Relaxed structures from a DFT study of interstitial Ag at the 90° Shockley partial in Si (Fd-3m)

They can include metastable forms and reference structures, such as a clean host or a free molecule. Learned potentials proposed many of the starting structures, and made any amorphous part.

The defect in the dipole's cell (AgSi576, net moment 1 μB), relaxed in r2SCAN:
577
Lattice="18.8433 -18.9121 -0.0004 21.0148 18.9121 -0.0003 0 0 15.3992" pbc="T T T"
Si 16.45 -13.004 0.038
Si 23.09 -12.983 0.044
Si 18.666 -12.21 0.035
Si 25.263 -12.141 0.042
Si 11.925 -9.853 0.025
Si 18.635 -9.85 -0.001
Si 25.242 -9.801 0
Si 7.473 -6.653 0.045
Si 9.705 -5.791 0.043
Si 30.693 5.844 0.015
Si 32.936 6.662 0.027
Si 26.249 9.06 0.002
Si 28.487 9.863 0.028
Si 15.182 12.156 0.046
Si 21.764 12.198 0.026
Si 17.37 12.952 0.014
Si 23.975 12.994 0.039
Si 17.296 15.29 0.034
Si 21.016 -16.151 0.084
Si 16.547 -15.364 0.077
Si 9.697 -3.375 0.064
Si 31.931 -2.871 0.127
Si 5.077 -2.749 0.096
Si 38.069 -0.408 0.1
Si 35.86 0.388 0.072
Si 35.35 2.721 0.083
Si 8.644 2.897 0.129
Si 4.347 3.574 0.093
Si 23.884 15.354 0.073
Si 19.457 16.138 0.064
Si 4.753 -0.393 0.242
Si 2.502 0.404 0.16
Si 9.09 0.619 0.527
Si 32.453 -0.631 0.636
Si 11.357 0.627 1.427
Si 15.737 -0.401 1.7
Si 24.657 0.401 1.74
Si 19.892 -3.554 1.842
Si 13.147 -3.48 1.825
Si 15.446 -2.748 1.827
Si 22.128 -2.744 1.841
Si 34.648 -0.601 1.794
Si 28.835 -0.458 1.751
Si 22.397 -0.394 1.779
Si 17.996 0.388 1.77
Si 18.275 2.737 1.829
Si 24.949 2.748 1.846
Si 11.771 2.909 1.789
Si 20.51 3.542 1.845
Si 13.985 3.594 1.812
Si 15.271 -9.876 1.924
Si 21.95 -9.843 1.923
Si 28.519 -9.795 1.879
Si 17.507 -9.08 1.916
Si 24.146 -9.028 1.919
Si 30.735 -6.779 1.882
Si 17.548 -6.712 1.88
Si 24.172 -6.683 1.886
Si 13.083 -5.861 1.878
Si 19.782 -5.915 1.878
Si 26.38 -5.898 1.874
Si 26.458 -3.554 1.855
Si 28.672 -2.81 1.882
Si 27.242 3.494 1.856
Si 14.048 5.934 1.854
Si 20.624 5.901 1.878
Si 27.32 5.871 1.894
Si 16.256 6.695 1.877
Si 22.855 6.696 1.889
Si 9.682 6.801 1.868
Si 16.283 9.038 1.917
Si 22.896 9.058 1.92
Si 11.899 9.815 1.877
Si 18.481 9.838 1.919
Si 25.126 9.847 1.931
Si 17.705 -16.156 1.997
Si 19.897 -15.354 2.001
Si 19.786 -12.998 1.963
Si 15.275 -12.261 1.952
Si 21.984 -12.198 1.962
Si 10.809 -9.031 1.952
Si 10.826 -6.626 1.955
Si 32.926 -6.021 1.993
Si 6.32 -5.886 1.976
Si 6.25 -3.515 2.011
Si 35.066 -2.895 1.982
Si 8.47 -2.651 2.024
Si 39.06 0.4 2.05
Si 31.662 2.675 2.005
Si 5.438 2.767 2.03
Si 34.062 3.411 1.98
Si 7.565 3.662 2.041
Si 34.045 5.828 1.956
Si 7.505 5.994 1.972
Si 29.577 6.639 1.955
Si 29.6 9.04 1.954
Si 18.454 12.189 1.953
Si 25.109 12.216 1.961
Si 20.653 12.981 1.956
Si 20.56 15.332 1.986
Si 22.749 16.144 2.005
Si 32.898 -3.701 2.067
Si 1.443 -0.407 2.08
Si 30.999 0.338 2.171
Si 5.81 0.42 2.196
Si 8.089 -0.313 2.386
Si 12.372 -0.308 3.422
Ag 33.179 0.939 3.441
Si 14.664 0.401 3.6
Si 12.026 -2.651 3.742
Si 19.071 -0.408 3.701
Si 25.581 -0.397 3.722
Si 21.323 0.401 3.714
Si 27.79 0.37 3.661
Si 14.99 2.745 3.729
Si 10.77 3.76 3.739
Si 18.627 -9.859 3.845
Si 25.223 -9.825 3.848
Si 14.159 -9.064 3.843
Si 20.843 -9.062 3.841
Si 27.419 -9.048 3.807
Si 14.194 -6.681 3.806
Si 20.874 -6.704 3.807
Si 27.42 -6.728 3.798
Si 29.639 -6.051 3.799
Si 16.447 -5.913 3.799
Si 23.086 -5.898 3.806
Si 29.648 -3.746 3.796
Si 16.547 -3.549 3.758
Si 23.181 -3.545 3.775
Si 18.808 -2.76 3.763
Si 25.396 -2.751 3.771
Si 28.294 2.697 3.824
Si 21.593 2.752 3.768
Si 17.212 3.531 3.758
Si 23.85 3.546 3.778
Si 17.319 5.887 3.797
Si 23.96 5.908 3.811
Si 10.776 6.065 3.781
Si 12.993 6.743 3.782
Si 19.534 6.688 3.807
Si 26.211 6.681 3.826
Si 19.572 9.045 3.841
Si 12.998 9.065 3.805
Si 21.007 -16.157 3.936
Si 16.542 -15.375 3.903
Si 16.436 -13.013 3.878
Si 23.08 -12.995 3.893
Si 18.654 -12.22 3.878
Si 25.252 -12.159 3.891
Si 11.921 -9.866 3.872
Si 7.475 -6.656 3.896
Si 9.706 -5.792 3.892
Si 9.699 -3.376 3.913
Si 5.075 -2.751 3.948
Si 37.946 -0.448 3.928
Si 35.625 0.322 3.919
Si 35.325 2.72 3.907
Si 4.339 3.565 3.944
Si 30.672 5.83 3.915
Si 32.926 6.642 3.888
Si 26.249 9.059 3.854
Si 15.202 9.819 3.852
Si 21.786 9.841 3.85
Si 28.489 9.859 3.882
Si 15.179 12.148 3.908
Si 21.761 12.2 3.883
Si 17.355 12.972 3.89
Si 23.974 12.993 3.891
Si 17.28 15.32 3.943
Si 23.881 15.352 3.926
Si 19.455 16.123 3.919
Si 31.772 -2.871 3.978
Si 2.492 0.399 4.018
Si 8.645 2.897 3.978
Si 30.616 3.437 3.964
Si 4.747 -0.395 4.098
Si 31.137 -0.63 4.402
Si 9.095 0.619 4.375
Si 11.36 0.627 5.275
Si 28.93 -0.639 5.411
Si 15.739 -0.402 5.551
Si 17.999 0.386 5.622
Si 11.771 2.91 5.639
Si 28.517 -9.795 5.729
Si 30.734 -6.784 5.733
Si 17.553 -6.703 5.73
Si 24.148 -6.71 5.736
Si 13.084 -5.863 5.727
Si 19.784 -5.912 5.729
Si 26.35 -5.945 5.722
Si 19.888 -3.553 5.697
Si 26.396 -3.614 5.7
Si 13.149 -3.481 5.675
Si 28.602 -2.931 5.694
Si 15.447 -2.749 5.677
Si 22.12 -2.746 5.699
Si 22.344 -0.393 5.666
Si 24.571 0.417 5.656
Si 18.276 2.735 5.68
Si 24.922 2.758 5.719
Si 20.51 3.541 5.697
Si 27.209 3.517 5.746
Si 13.984 3.595 5.661
Si 14.047 5.934 5.703
Si 20.624 5.899 5.728
Si 16.255 6.692 5.728
Si 22.856 6.694 5.74
Si 9.683 6.801 5.719
Si 11.901 9.811 5.731
Si 17.678 -16.161 5.838
Si 19.878 -15.363 5.848
Si 13.082 -13.03 5.814
Si 19.773 -13.008 5.81
Si 15.309 -12.224 5.801
Si 21.972 -12.211 5.81
Si 15.288 -9.852 5.771
Si 21.935 -9.857 5.772
Si 17.519 -9.067 5.765
Si 24.131 -9.051 5.768
Si 10.809 -9.035 5.802
Si 10.827 -6.628 5.804
Si 32.912 -5.975 5.822
Si 6.322 -5.888 5.826
Si 34.169 3.51 5.837
Si 27.309 5.887 5.763
Si 7.506 5.993 5.822
Si 29.568 6.65 5.831
Si 16.282 9.034 5.77
Si 29.598 9.045 5.816
Si 22.897 9.056 5.771
Si 18.48 9.836 5.771
Si 25.127 9.846 5.783
Si 18.45 12.188 5.808
Si 25.111 12.216 5.811
Si 20.646 12.989 5.812
Si 32.848 -3.638 5.893
Si 6.253 -3.516 5.859
Si 34.987 -2.773 5.851
Si 8.473 -2.651 5.873
Si 1.389 -0.41 5.913
Si 34.592 -0.426 5.939
Si 38.975 0.388 5.878
Si 31.937 2.664 5.861
Si 5.44 2.767 5.878
Si 7.567 3.662 5.89
Si 20.552 15.343 5.851
Si 22.742 16.146 5.855
Si 5.82 0.422 6.041
Si 8.095 -0.313 6.233
Si 32.291 0.321 6.198
Si 12.373 -0.308 7.272
Si 27.992 0.313 7.389
Si 25.708 -0.4 7.516
Si 14.664 0.401 7.451
Si 27.421 -6.732 7.649
Si 29.642 -3.747 7.633
Si 16.546 -3.549 7.611
Si 23.188 -3.539 7.628
Si 18.805 -2.761 7.619
Si 12.027 -2.651 7.591
Si 25.407 -2.748 7.618
Si 19.054 -0.408 7.568
Si 21.296 0.404 7.593
Si 14.988 2.747 7.58
Si 28.368 2.658 7.629
Si 21.584 2.753 7.628
Si 17.211 3.529 7.608
Si 23.838 3.553 7.646
Si 10.77 3.76 7.59
Si 17.319 5.883 7.647
Si 10.776 6.065 7.632
Si 12.994 6.742 7.634
Si 16.449 -13.001 7.731
Si 23.078 -12.996 7.741
Si 18.665 -12.212 7.731
Si 25.251 -12.16 7.74
Si 11.924 -9.859 7.725
Si 18.632 -9.851 7.696
Si 25.221 -9.827 7.698
Si 14.164 -9.06 7.694
Si 20.847 -9.057 7.693
Si 27.419 -9.051 7.658
Si 7.476 -6.652 7.749
Si 14.195 -6.678 7.658
Si 20.878 -6.699 7.66
Si 29.64 -6.051 7.651
Si 16.449 -5.912 7.651
Si 23.091 -5.895 7.658
Si 9.708 -5.792 7.742
Si 30.705 5.791 7.749
Si 23.955 5.913 7.669
Si 19.533 6.686 7.656
Si 26.205 6.691 7.687
Si 32.939 6.653 7.737
Si 19.573 9.043 7.689
Si 12.999 9.062 7.657
Si 26.248 9.066 7.71
Si 15.196 9.835 7.693
Si 21.786 9.841 7.698
Si 28.488 9.864 7.739
Si 15.167 12.171 7.738
Si 21.763 12.2 7.728
Si 17.344 12.993 7.729
Si 23.975 12.996 7.737
Si 21.004 -16.156 7.779
Si 16.548 -15.362 7.761
Si 9.7 -3.376 7.762
Si 31.77 -2.874 7.838
Si 5.078 -2.748 7.792
Si 37.936 -0.404 7.826
Si 2.486 0.399 7.837
Si 35.668 0.392 7.849
Si 35.347 2.751 7.773
Si 8.645 2.898 7.828
Si 30.708 3.372 7.773
Si 4.337 3.564 7.79
Si 17.248 15.346 7.768
Si 23.885 15.356 7.771
Si 19.425 16.152 7.771
Si 4.744 -0.393 7.93
Si 31.294 -0.599 8.249
Si 9.097 0.621 8.224
Si 11.36 0.628 9.125
Si 29.052 -0.611 9.223
Si 15.731 -0.402 9.407
Si 26.43 -3.589 9.546
Si 13.147 -3.48 9.526
Si 19.896 -3.549 9.549
Si 28.643 -2.896 9.537
Si 15.445 -2.749 9.529
Si 22.401 -0.392 9.5
Si 17.988 0.387 9.484
Si 24.662 0.401 9.466
Si 18.269 2.736 9.534
Si 11.771 2.911 9.489
Si 13.984 3.598 9.513
Si 15.292 -9.847 9.623
Si 21.945 -9.847 9.623
Si 28.519 -9.795 9.581
Si 17.523 -9.062 9.617
Si 24.141 -9.039 9.619
Si 30.738 -6.782 9.585
Si 17.557 -6.699 9.582
Si 24.163 -6.696 9.587
Si 13.084 -5.862 9.578
Si 19.79 -5.907 9.581
Si 26.368 -5.926 9.572
Si 22.131 -2.742 9.551
Si 24.958 2.748 9.553
Si 20.501 3.542 9.551
Si 27.26 3.486 9.561
Si 14.046 5.938 9.557
Si 20.621 5.899 9.579
Si 27.329 5.865 9.598
Si 16.254 6.697 9.572
Si 22.85 6.699 9.593
Si 9.683 6.801 9.57
Si 16.281 9.039 9.608
Si 22.895 9.06 9.621
Si 11.902 9.813 9.583
Si 18.479 9.841 9.613
Si 25.123 9.854 9.634
Si 18.452 12.194 9.642
Si 17.7 -16.146 9.691
Si 19.895 -15.351 9.698
Si 13.087 -13.023 9.665
Si 19.786 -12.996 9.661
Si 15.315 -12.218 9.653
Si 21.983 -12.201 9.661
Si 10.812 -9.032 9.653
Si 10.827 -6.627 9.656
Si 32.92 -5.98 9.673
Si 6.319 -5.88 9.674
Si 32.863 -3.647 9.741
Si 6.253 -3.51 9.707
Si 34.999 -2.769 9.704
Si 8.473 -2.649 9.721
Si 39.06 0.409 9.718
Si 31.956 2.646 9.728
Si 5.436 2.768 9.727
Si 34.175 3.518 9.693
Si 7.564 3.662 9.74
Si 7.504 5.994 9.672
Si 29.591 6.624 9.665
Si 29.606 9.031 9.659
Si 25.109 12.222 9.66
Si 20.649 12.993 9.653
Si 20.555 15.348 9.682
Si 22.748 16.148 9.697
Si 1.442 -0.403 9.757
Si 34.626 -0.421 9.811
Si 5.814 0.421 9.882
Si 8.091 -0.311 10.078
Si 32.347 0.31 10.106
Si 12.367 -0.308 11.123
Si 28.062 0.319 11.222
Si 14.656 0.401 11.303
Si 12.024 -2.651 11.442
Si 19.077 -0.407 11.411
Si 25.764 -0.395 11.361
Si 21.333 0.401 11.428
Si 14.986 2.745 11.43
Si 10.77 3.761 11.44
Si 18.641 -9.843 11.547
Si 25.228 -9.82 11.549
Si 14.168 -9.055 11.545
Si 20.855 -9.05 11.544
Si 27.425 -9.041 11.51
Si 14.197 -6.674 11.508
Si 20.888 -6.692 11.511
Si 27.433 -6.72 11.5
Si 29.652 -6.036 11.503
Si 16.451 -5.909 11.501
Si 23.104 -5.886 11.509
Si 29.664 -3.73 11.483
Si 16.549 -3.546 11.461
Si 23.209 -3.53 11.478
Si 18.81 -2.758 11.469
Si 25.434 -2.738 11.467
Si 28.394 2.664 11.476
Si 21.593 2.752 11.469
Si 17.207 3.534 11.459
Si 23.851 3.545 11.475
Si 17.315 5.89 11.495
Si 23.96 5.907 11.509
Si 10.775 6.068 11.484
Si 19.531 6.688 11.504
Si 26.211 6.683 11.518
Si 12.992 6.75 11.488
Si 19.573 9.043 11.532
Si 12.997 9.074 11.514
Si 15.203 9.824 11.539
Si 21.785 9.845 11.547
Si 21.008 -16.152 11.634
Si 16.567 -15.347 11.614
Si 16.461 -12.989 11.583
Si 23.083 -12.99 11.593
Si 18.675 -12.202 11.581
Si 25.255 -12.154 11.592
Si 11.928 -9.854 11.576
Si 7.474 -6.649 11.592
Si 9.706 -5.79 11.591
Si 9.698 -3.374 11.612
Si 5.078 -2.747 11.642
Si 38.029 -0.4 11.645
Si 35.804 0.416 11.626
Si 35.374 2.759 11.616
Si 30.736 3.371 11.624
Si 4.341 3.569 11.643
Si 30.717 5.793 11.6
Si 32.949 6.659 11.589
Si 26.249 9.062 11.551
Si 28.487 9.868 11.574
Si 15.185 12.153 11.579
Si 21.763 12.203 11.574
Si 17.361 12.981 11.571
Si 23.975 12.997 11.587
Si 17.281 15.331 11.601
Si 23.885 15.356 11.619
Si 19.452 16.149 11.61
Si 31.804 -2.888 11.697
Si 2.511 0.405 11.692
Si 8.644 2.9 11.677
Si 4.759 -0.39 11.783
Si 9.089 0.621 12.074
Si 31.401 -0.612 12.164
Si 11.354 0.627 12.976
Si 29.127 -0.588 13.075
Si 15.735 -0.402 13.251
Si 22.422 -0.39 13.346
Si 17.994 0.389 13.321
Si 24.693 0.401 13.31
Si 11.769 2.909 13.339
Si 28.523 -9.784 13.433
Si 17.56 -6.696 13.431
Si 24.176 -6.686 13.439
Si 30.744 -6.749 13.449
Si 13.084 -5.861 13.428
Si 19.794 -5.904 13.43
Si 26.384 -5.909 13.424
Si 26.458 -3.571 13.399
Si 13.146 -3.479 13.376
Si 19.903 -3.545 13.397
Si 28.675 -2.862 13.388
Si 15.445 -2.748 13.378
Si 22.14 -2.738 13.398
Si 18.274 2.738 13.379
Si 24.954 2.751 13.393
Si 20.509 3.544 13.395
Si 27.242 3.498 13.388
Si 13.982 3.595 13.362
Si 14.046 5.934 13.404
Si 20.623 5.902 13.426
Si 27.321 5.875 13.438
Si 16.253 6.697 13.425
Si 22.855 6.695 13.437
Si 9.686 6.809 13.421
Si 11.901 9.838 13.441
Si 13.101 -13.015 13.515
Si 19.787 -12.994 13.514
Si 15.325 -12.211 13.505
Si 21.985 -12.196 13.513
Si 15.296 -9.841 13.475
Si 21.951 -9.842 13.475
Si 17.527 -9.058 13.467
Si 10.81 -9.028 13.5
Si 24.147 -9.03 13.47
Si 10.826 -6.623 13.505
Si 32.947 -6.005 13.514
Si 6.32 -5.885 13.523
Si 35.048 -2.781 13.528
Si 34.202 3.527 13.544
Si 7.509 5.999 13.523
Si 29.574 6.656 13.489
Si 16.282 9.039 13.462
Si 22.896 9.057 13.467
Si 29.599 9.051 13.496
Si 18.484 9.829 13.46
Si 25.126 9.848 13.479
Si 18.462 12.176 13.485
Si 25.11 12.217 13.508
Si 20.653 12.989 13.503
Si 20.562 15.344 13.532
Si 22.753 16.148 13.549
Si 17.696 -16.148 13.55
Si 19.893 -15.35 13.554
Si 32.923 -3.684 13.574
Si 6.251 -3.513 13.558
Si 8.471 -2.65 13.572
Si 1.461 -0.4 13.609
Si 34.826 -0.409 13.554
Si 39.087 0.411 13.569
Si 31.993 2.662 13.582
Si 5.441 2.771 13.578
Si 7.568 3.666 13.59
Si 5.814 0.424 13.741
Si 8.091 -0.312 13.932
Si 32.62 0.358 13.888
Si 12.369 -0.307 14.971
Si 28.112 0.341 15.082
Si 14.661 0.401 15.15
Si 25.794 -0.394 15.212
Si 16.548 -3.547 15.309
Si 23.212 -3.528 15.326
Si 18.807 -2.758 15.314
Si 12.024 -2.65 15.291
Si 25.44 -2.734 15.316
Si 19.07 -0.407 15.251
Si 21.323 0.402 15.261
Si 14.989 2.746 15.278
Si 28.358 2.694 15.305
Si 21.595 2.754 15.316
Si 17.211 3.533 15.307
Si 23.853 3.546 15.323
Si 10.769 3.759 15.289
Si 17.318 5.889 15.345
Si 10.776 6.064 15.332
Si 12.994 6.742 15.333
Si 14.164 -9.058 15.395
Si 20.851 -9.052 15.394
Si 27.442 -9.009 15.36
Si 14.196 -6.676 15.358
Si 20.886 -6.693 15.359
Si 27.465 -6.676 15.354
Si 16.449 -5.911 15.35
Si 23.102 -5.885 15.357
Si 29.682 -5.935 15.365
Si 29.721 -3.59 15.361
Si 30.658 3.451 15.395
Si 23.96 5.908 15.358
Si 19.534 6.689 15.356
Si 26.211 6.681 15.37
Si 19.573 9.046 15.388
Si 13 9.063 15.356
Si 15.202 9.824 15.396
Si 21.787 9.84 15.396
